{"formula": "BeAl2VO6", "sg": "Pna2_1", "xc": "r2SCAN+U", "remark": "the magnetic order is undecided", "highest magnetic moment on any atom [μB]": 0.80, "magnetisation μ0M [T]": 0.00}